DFT results

Task: estimate the WC result for Na2HCl in P4/mbm.
Answer: reciprocal of the direction-averaged inverse hole effective mass 1.051 m_e

Task: estimate the DFT (r2SCAN) result for hexagonal iron monostannide (FeSn) in P6/mmm (keeping the FeGe lattice).
Answer: net spin moment 0.92 μB per atom